Simulation summary

B2 TiRe; HSE06 hybrid DFT (remark: not checked against measurements); ballistic conductance per unit area across the (001) plane 1.22 ×10¹⁵ S/m²; ballistic conductance per unit area across the (110) plane 1.18 ×10¹⁵ S/m²; ballistic conductance per unit area across the (111) plane 1.19 ×10¹⁵ S/m²; direction-averaged specific Sharvin conductance 1.19 ×10¹⁵ S/m²
LaPdSn [Pnma], r²SCAN meta-GGA geometry, axes labelled c, a, b from longest to shortest; LAK; ballistic conductance per unit area across the (001) plane 0.295 ×10¹⁵ S/m²; ballistic conductance per unit area across the (100) plane 0.316 ×10¹⁵ S/m²; ballistic conductance per unit area across the (010) plane 0.454 ×10¹⁵ S/m²; ballistic conductance per unit area across the (110) plane 0.416 ×10¹⁵ S/m²; ballistic conductance per unit area across the (101) plane 0.321 ×10¹⁵ S/m²; ballistic conductance per unit area across the (011) plane 0.428 ×10¹⁵ S/m²
hexagonal Laves phase CaMg2, cell and coordinates from the r²SCAN meta-GGA; LAK; ballistic conductance per unit area across the (0001) plane 0.404 ×10¹⁵ S/m²; ballistic conductance per unit area across the (10-10) plane 0.400 ×10¹⁵ S/m²; ballistic conductance per unit area across the (11-20) plane 0.421 ×10¹⁵ S/m²; ballistic conductance per unit area across the (10-11) plane 0.421 ×10¹⁵ S/m²
IrIn2 [Fddd], structure optimized with r2SCAN, axes chosen so that c > b > a; DFT (PBEsol); ballistic conductance per unit area across the (111) plane 0.556 ×10¹⁵ S/m²